Simulation summary

Calculations on N on O's site in bixbyite In2O3 (Ia-3) (charge +2, spin 1/2, about C1 symmetry, nucleus: In with 5 O at 2.09 to 2.21 Å and 1 N at 2.32 Å, 2.32 Å from the atom with the most spin) with PBEsol on HSE06 geometries (remark: the isotropic part lacks core polarization) yield an indium-115 isotropic HFC constant of -109 MHz and an axial hyperfine parameter b for indium-115 (with A∥ = a + 2b) of 11.8 MHz.